We ran r²SCAN on the Ca(Ga) defect in GaP (gallium(III) phosphide) (remark: this charge state isn't settled) and found that its shortest Ca–P bond length, q = +1 is 2.67 Å and its Ca displacement from the ideal lattice site, charge state +1 is 0.98 Å. We ran HSE06 on r2SCAN geometries on an O atom (bonded to 4 In; 3.12 Å from the defect) at interstitial H (charge +1; as a hydroxyl; nearest metals In at 2.4 Å, In at 2.4 Å, In at 2.5 Å, In at 2.7 Å and In at 3.5 Å) in amorphous In2O3 (remark: such values missed their lab check; a learned potential made the glass; the structure isn't a minimum in HSE06; the sign means little, as η is near 1) and found that its ¹⁷O quadrupolar coupling constant C_Q is 1.54 MHz. We ran r²SCAN on TaAl3 [I4/mmm] (D022 structure, in compression along [110], other stresses relaxed) and found that its transverse strain ε_⊥ orthogonal to [001] and the load under an applied compressive strain of 12% is 1.1 %. We ran ωB97X-D3(BJ) on the prereaction complex for gas-phase formation of Ti(CH3O)2Cl2 and HCl from Ti(CH3O)Cl3 and CH3OH by protonolysis (singlet state) and found that its r(H–Cl) for the bond made in the reaction is 2.55 Å and its Mayer bond order of the H–Cl bond formed in the reaction is 0.03. When a bilayer of SnSSe (Se-Sn-S from the bottom) on GaSe with its upper layer shifted 1/6 of the cell's long diagonal from AbbA AcB stacking (A/B/C positions listed from the lowest plane, anions capitalized, commensurate cell from straining to a common lattice, AbbA BaC is at 1/3) is calculated with r2SCAN+rVV10 (remark: not checked against measurements), the energy difference from the AbbA BaC stacking order is 43.85 meV per unit cell, the interlayer gap Δz between the interfacial atomic planes is 3.629 Å and the ΔV (top vacuum − bottom vacuum) is -339.7 mV. We ran r2SCAN ΔSCF on r2SCAN+rVV10 geometries on a C atom (in C8H22N2Si; bonded to N and 3 C; C-N 1.48 Å, C-C 1.53 Å) of reacted SiH2(NHtBu)2 (turned into C8H23N2Si (with H from the slab, on Ru)) on Ru(0001), with a full layer of H in fcc hollows (coverage 0.63 per nm²) (remark: not checked against measurements; other products may be lower) and found that its initial-state part of the C 1s shift (relative to C bonded to N and 3 C in gaseous SiH2(NHtBu)2, after adding the adsorbate-free surface's work function) is 1.65 eV. We ran PBEsol on intragranular diffusion of Zn in bulk Ir (remark: the same calculation in r2SCAN missed its lab check) and found that its diffusion activation energy Q, including any defect formation is 4.43 eV. We ran PBE0-D3(BJ) on r2SCAN+rVV10 geometries on the reaction Si-CH3 + HBr → Si-Br + CH4 of one molecule with one Si-CH3 bond in a-SiC:H (42 at.% H, Si40C44H60) (3-bond average, typical sites) (remark: barely checked against measurements; the glass is a bond-switching model; probably about 0.2 eV too low, to judge by coupled cluster on molecules) and found that its transition-state energy relative to the gas-phase molecule and pristine glass is 1.43 eV and its E_TS − E(lowest state of the molecule beside the bond) is 1.43 eV. We ran r²SCAN on the 17 O atoms (those within 4 Å of the defect) at an O vacancy holding two H (charge 0; as two H on metals; the missing O was bonded to 3 Ga; nearest metals Ga at 1.7 Å, Ga at 2.1 Å, Ga at 2.9 Å, Ga at 3.2 Å and Ga at 3.5 Å) in amorphous Ga2O3 (remark: not checked against measurements; a learned potential made the glass) and found that its mean O 1s ΔBE (initial state, same atoms, defective minus defect-free) is 0.00 eV. When the removal of one surface atom as RhCl3(g) on Cl-covered Rh(111) at a coverage of 4.0 Cl atoms/nm², starting from the clean surface (cell area 0.75 nm²) is calculated with RPBE//r2SCAN+rVV10 (remark: not checked against measurements; an upper bound; its electronic state is in doubt; r2SCAN+rVV10's magnetism here may be an artefact), the lowest removal energy found among the sites, with any ligands supplied by the surface is 5.49 eV. We ran r2SCAN-D4//ωB97X-D3(BJ) on the gas-phase dissociative ionization e⁻ + YCp2(SH) → YCp2⁺ + SH + 2 e⁻ (remark: not checked against measurements) and found that its thermodynamic threshold (T = 0 K) is 8.99 eV. When the reaction Si2H5* → SiH2* + SiH3* (decomposition of an adsorbed fragment; the group's SiH3 moves to a surface Ge atom that is three or more bonds from its site, and its Si atom bonds to a surface Ge atom that is two bonds from its site) at the two atoms of one dimer (Ge-Si2H5 and Ge-H) on otherwise clean germanium (001)-(2×1) surface (surface supercell of 2.56 nm²) is calculated with RPBE//r2SCAN+rVV10 (remark: not checked against measurements; a state with two lone dangling bonds may have a lower, spin-polarized form; other bonds change too; the reference surface relaxed to a lower form), the E_rxn is 0.47 eV. When the band of the In-O stretch of OH bonded to In and Zn (mixed with the Al-O stretch of O bonded to Al, Ga and In; Ga-O stretch of O bonded to Al, Ga and In; 2 modes per cell) at the reacting site after the step O-H* + O-AlMe2* → (O)2AlMe* + CH4 (earlier: AlMe3 monomer binds at O-H and loses Me as CH4) on a-InGaZnO4 terminated by OH at an areal density of 6.9 nm⁻² (simulation cell of 1.2 nm²) is calculated with r2SCAN+rVV10 (remark: one small patch, and a learned potential made the glass; the product may have lower forms), the average length of the stretching bonds is 2.079 Å. We ran r2SCAN with a full core hole on an O atom (neighbours Ga at 1.82 Å (which has 4 O), Ga at 1.93 Å (4 O), In at 2.08 Å (5 O); 2.7 Å from the defect) at an O vacancy (charge +2; the missing O was bonded to 2 In and 1 Ga; nearest metals In at 2.0 Å, In at 2.4 Å, Ga at 2.6 Å, Ga at 3.0 Å and Ga at 3.4 Å) in a-In–Ga–Zn–O with cation ratio In:Ga:Zn = 3:2:1 (1 eV line broadening, absolute energy scale set by the measured peak of ZnO) (remark: such values missed their lab check; a learned potential made the glass) and found that its photon energy at which the O K-edge absorption cross section first reaches 0.25 Mb is 532.61 eV, its centroid energy of the O K-edge absorption spectrum between 528 and 548 eV is 538.56 eV, its position of the 1st of 3 absorption peaks at the O K edge is 534.4 eV, its O K-edge XAS peak position (peak 2 of 3) is 536.6 eV and its photon energy at the 3rd of 3 O K-edge absorption maxima is 543.6 eV. When the gas-phase protolysis Hf(N(CH3)2)4 + (CH3)2NNH2 → Hf(CH3N(CH3)NH)(N(CH3)2)3 + HN(CH3)2 is calculated with ωB97M-V//ωB97X-D3(BJ) (remark: this method missed its lab check on activation energies), the enthalpy of activation at 298 K (singlet pathway, from separated reactants) is -28.9 kJ mol⁻¹. When the pre-reaction complex of the gas-phase ligand exchange ReCl5 + SiH(CH3)3 → ReHCl4 + SiCl(CH3)3 (triplet spin state) is calculated with ωB97X-V, the q_Hirshfeld (first reactant fragment) is -0.22 e and the α minus β electron population on the first reactant's atoms is 2.00. We ran r²SCAN on C on O's site next to Sr on Zr's site in monoclinic ZrO2 [P21/c] (charge 0, on the O site with 3 Zr at 2.05 to 2.16 Å, atom: Zr with 6 O at 1.96 to 2.33 Å and 1 C at 2.18 Å, 2.2 Å from the defect) and found that its QTAIM atomic charge of Zr in the ground state is 2.47 e and its Δq_Bader(Zr) relative to the pristine bulk is -0.19 e. We ran r2SCAN+rVV10 on the band of the antisymmetric Mo-Cl stretch of Cl bonded to Mo (one mode per cell) at the reacting site after the step O-H* + (O)2MoCl3* → (O)3MoCl2* + HCl (earlier: MoCl5 binds at O-H and loses Cl as HCl, then the grafted group loses Cl as HCl to another O-H) on amorphous SiO2 with 4.1 OH per nm² (1.5 nm² cell) (remark: one small patch, and a learned potential made the glass; the product may have lower forms) and found that its average length of the stretching bonds is 2.270 Å and its axial component of the bond's Cartesian interatomic force constant is 13.5 eV/Å². We ran a mean-field microkinetic model on optB88-vdW//rev-vdW-DF2 (worse than guessing on published processes) on thermal ALD of TiSi on Si-terminated TiSi(210) (axes b < c < a) from Ti(CH3)2Cp2, then SiH3CH3 (doses: 10 Pa for 2 s then 100 Pa for 10 s, with 5 s purges) (remark: this model missed its lab check; growth from the precursor alone may be false; the model has no sink for the precursor's carbon, so any that stays limits growth; no growth of TiSi, with solid SiC favoured; that may be false, as this functional puts deposition too far uphill) and found that its net Si atom uptake per ALD cycle at 200 °C is 0.00 atoms/nm², its net Ti atom uptake per ALD cycle at 200 °C is 0.00 atoms/nm², its net Si atom uptake per ALD cycle at 400 °C is 0.020 atoms/nm² and its net Ti atom uptake per ALD cycle at 400 °C is 0.010 atoms/nm². We ran transition-state theory with Eckart tunneling on PW6B95-D3(BJ)//ωB97X-D3(BJ) on gas-phase CH3OH activation by RhH(CO)3 through oxidative addition to yield RhH2(CH3O)(CO)3 (remark: the same calculation in ωB97M-V missed its lab check on rates; may be far slower at low pressure) and found that its log10 of the high-pressure-limit rate constant (cm³ molecule⁻¹ s⁻¹) at 100 °C is -37.0, its log10 of the high-pressure-limit rate constant (cm³ molecule⁻¹ s⁻¹) at 200 °C is -32.3, its log10 of the high-pressure-limit rate constant (cm³ molecule⁻¹ s⁻¹) at 300 °C is -29.2 and its log10 of the high-pressure-limit rate constant (cm³ molecule⁻¹ s⁻¹) at 400 °C is -26.9. When GaN:P (wurtzite, 2.08% of anion sites substituted) (relaxed lattice, Ga48PN47 simulation cell) is calculated with r²SCAN (remark: not checked against measurements), the c-axis longitudinal speed of sound under open-circuit conditions is 8.09 km/s. We ran rev-vdW-DF2 on an ordered monolayer of the amine C4H11N (R-NH2 → RNH2*, R = butyl) on clean TiC(100) (4.29 molecules per square nanometre, with 2 in the computational cell) and found that its no. of gauche bonds in tails is 0 per cell, its average number of bonds between adsorbate and surface, N_b is 1 per molecule and its average distance from the adsorbate's N to the surface Ti atoms it is bonded to is 2.34 Å. We ran DD-r2SCAN + one-dimensional multiphonon theory with HSE06 coupling on the C(La) defect in hexagonal lanthana (net magnetization 2 μB (q = -3), 1 μB (q = -4)) (remark: the same atoms are lower as another defect; from an extrapolated curve; such values missed their lab check badly, and real capture can be far faster) and found that its electron trapping cross-section at room temperature, direct multiphonon mechanism, trap charge -3 before capture is 6.5e-19 cm². When a neutral P atom on As's site in clean GaAs(110), strained by +3.0% in its plane (1.44 nm² cell) is calculated with ωB97M-V//r2SCAN+rVV10 (remark: r2SCAN+rVV10 missed its lab check), the ΔE_seg(L6→L1, the top layer), negative for favourable segregation is 0.13 eV, the segregation energy from the 6th to the 2nd atomic layer, negative if favorable is -0.02 eV, the E_seg (layer 6 → layer 3), negative if favorable is 0.02 eV and the E_seg(6→4), negative = favourable is 0.00 eV. We ran rev-vdW-DF2 on the saddle point for S migration into the Si-terminated (10-12) surface of NbSi2 (sulfur coverage 1.0 nm⁻², connecting the most favorable sites at most 2.15 Å and 2.15–4.3 Å beneath the surface) (remark: the saddle leads to a state with a displaced host atom) and found that its S z-coordinate relative to the top atoms of the clean slab (positive towards vacuum) is -4.14 Å, its distance from the sulfur atom to its nearest silicon neighbor is 2.25 Å, its distance from the sulfur atom to its nearest niobium neighbor is 2.50 Å and its atoms-in-molecules (AIM) charge of sulfur is -1.47 e. When the gas-phase ion-pair formation e⁻ + CoH(chd) → CoH⁻ + chd⁺ + e⁻ (chd: 1,3-cyclohexadiene) is calculated with CCSD(T)//ωB97X-D3(BJ) (remark: not checked against measurements; spin-contaminated; a ground state's spin is unsure), the thermodynamic threshold (T = 0 K) is 9.59 eV. When a Zn atom (bonded to 4 O; to 5 O without the defect; 3.49 Å from the defect) at interstitial H (charge +1; as a hydroxyl; nearest metals In at 2.4 Å, Zn at 2.5 Å, Zn at 2.6 Å, In at 2.6 Å and In at 2.6 Å) in amorphous In-Ga-Zn oxide (In:Ga:Zn = 3:1:1) is calculated with HSE06 on r2SCAN geometries (remark: such values missed their lab check; a learned potential made the glass), the ⁶⁷Zn quadrupole coupling constant (C_Q) is 18.5 MHz. When bromine trapped by the iridium vacancy in AlIr [#221] (Br coordination: 8 Al + 5 Ir) is calculated with r²SCAN (remark: the real crystal is probably full of vacancies, unlike this ideal one), the Br LVM energy (lowest of 3 modes, fixed host) is 14 meV, the Br LVM energy (middle of 3 modes, fixed host) is 15 meV and the ħω_max of the three Br modes (fixed host) is 15 meV. We ran r2SCAN on HSE06 geometries on N(O)–F(O) in zircon-type ZrSiO4 (+1 charge state, S = 1/2, symmetry close to Cs) and found that its total fluorine spin population is 0.00 electrons, its total nitrogen spin population is 0.85 electrons, its total oxygen spin population is 0.15 electrons, its total silicon spin population is 0.01 electrons and its total zirconium spin population is -0.02 electrons. When an O atom (bonded to 2 In, 1 Ga and 1 Zn; to 1 In, 1 Ga and 1 Zn without the defect; 3.74 Å from the defect) at an O vacancy (charge +2; the missing O was bonded to 2 In, 1 Ga and 1 Zn; nearest metals Ga at 1.6 Å, Zn at 2.1 Å, In at 2.6 Å, In at 2.8 Å and Zn at 3.4 Å) in a-In–Ga–Zn–O with cation ratio In:Ga:Zn = 2:1:2 is calculated with r²SCAN (remark: such values missed their lab check; a learned potential made the glass), the ¹⁷O quadrupolar coupling constant C_Q is 2.91 MHz and the electric-field-gradient (EFG) asymmetry η is 0.77. We ran transition-state theory on RPBE//r2SCAN+rVV10 on the etch step *ReF4 + *F → ReF5(g) (the Re is an adatom, and takes F from the terrace) on Re(0001) with 3.8×10¹⁴ F/cm² on its terrace (cell area 1.05 nm²) (remark: not checked against measurements; the products lie above the transition state) and found that its log10(k/s⁻¹) for barrier crossing at 25 °C is -7.7, its log10(k/s⁻¹) for barrier crossing at 250 °C is 0.7 and its log10(k/s⁻¹) for barrier crossing at 600 °C is 5.2. When a C atom (bonded to H, 2 C and Pt) of intact adsorbed Pt(MeCp)Me3 on pristine GaAs(110) (adsorption density 0.74 nm⁻²) is calculated with r2SCAN on r2SCAN+rVV10 geometries (remark: partly dissociated, with a bond stretched by over 18%), the Q_Bader of C (ground state) is -0.16 e, the Bader charge on C in the core-hole state, including the charge of the hole is -1.21 e and the increase in the adsorbate's Bader electron population with the core hole (an overestimate of the charge transfer) is 0.22.